DFT results

2,2,6,6-tetramethyl-3,5-heptanedione (enol) adsorbed on bare Mo(110), coverage 0.65 per nm², intact | rev-vdW-DF2 | shortest bond from adsorbate C to surface Mo 2.19 Å